Calculated properties

Crystal & Space group & System & Theory & Remark & Formation energy per atom [eV atom⁻¹] \\
\hline
Y2Mg3SiGe & P-1 & - & r2SCAN-L & doubtful: it includes the strain energy of another functional's geometry & -0.48 \\
HfPtPd2 & I4/mmm & - & r2SCAN+D3(BJ) & - & -0.92 \\
SrCaCdP$_2$ & Cmc2$_1$, orthorhombic & - & r2SCAN+rVV10 & doubtful: it includes the strain energy of another functional's geometry & -1.11 \\
Na$_2$Li$_2$ZrSO$_3$ & Cm, monoclinic & - & AM05 & doubtful: it includes the strain energy of another functional's geometry & -2.06 \\
InGa2Al3P6 & R3 & - & DFT (LDA) & doubtful: it includes the strain energy of another functional's geometry & -0.46 \\
Au$_2$Ag$_3$ & C2/m, monoclinic & - & DFT-HSE06 & doubtful: it includes the strain energy of another functional's geometry & -0.05 \\
Mg$_2$GeO$_4$ & Imma, orthorhombic & - & r2SCAN+D3(BJ)-ATM & - & -2.55 \\
Sc$_3$RuGa$_2$Zn$_3$ & P-62m, hexagonal & - & DFT-PBEsol & - & -0.43 \\
TaSnSe$_4$ & C2/m, monoclinic & 2D sheet, 1-layer slab & HSE06+D3(BJ) & doubtful: it includes the strain energy of another functional's geometry & -0.45 \\
NaYTl2Cl6 & R-3 & - & SOGGA & doubtful: it includes the strain energy of another functional's geometry & -1.66 \\
Mg$_3$V$_2$O$_8$ & R-3m, rhombohedral & - & SOGGA11 & - & -2.22 \\
V8Ga2C3N3 & P-3m1 & - & DFT-HSE06 & - & -0.79 \\
chalcopyrite MgGeSb$_2$ & - & - & DFT-HSE06 & - & -0.13 \\
Nb$_2$Pd$_2$Pt & Cmcm, orthorhombic & - & DFT-PBEsol & - & -0.43 \\
Ba4CuAu2 & C2/m & - & MS-PBEl & doubtful: it includes the strain energy of another functional's geometry & -0.40 \\
ordered Cd$_{0.8}$Zn$_{0.2}$Te & Cm, monoclinic & - & DFT-r2SCAN & - & -0.56 \\